Calculations on a dangling bond on twofold Hf-coordinated O with H added near the interface between amorphous HfO₂ and a MoS₂ monolayer (1.2 Å into the a-HfO₂ from interface 1) with r2SCAN+rVV10 (remark: one site in one model; a lower structure may be missing; not checked against measurements) yield a binding energy (positive if bound) relative to interstitial H 5.4 Å into the amorphous HfO2 (Fermi level at the VBM of monolayer MoS2) of 0.36 eV, a binding energy (positive if bound) relative to interstitial H 5.4 Å into the amorphous HfO2 (Fermi level at mid-gap of monolayer MoS2) of 0.36 eV and a binding energy (positive if bound) relative to interstitial H 5.4 Å into the amorphous HfO2 (Fermi level at the CBM of monolayer MoS2) of 0.36 eV.